Computed values

## MgCl2(10-14), ligand transfer Cl* + Htfac → tfac* + HCl (tfac = trifluoroacetylacetonate), which hands tfac to a top Mg atom (originally bonded to 5 Cl), 1.56 nm² cell
r²SCAN+rVV10 results
remark: the saddle may be that of another motion
oxygen-magnesium distance in the transition-state geometry, for the bond that forms: 1.99 angstrom
hydrogen-chlorine distance in the transition-state geometry, for the bond that forms: 1.29 angstrom
H-O separation at the saddle point (bond broken in the reaction): 3.17 angstrom
Cl-Mg distance at the transition state, a bond that the reaction breaks, shorter of two: 2.63 angstrom
r‡(Cl-Mg), longer of two cleaved bonds: 3.59 angstrom
lower limit of the imaginary vibrational frequency at the transition state: 93 cm⁻¹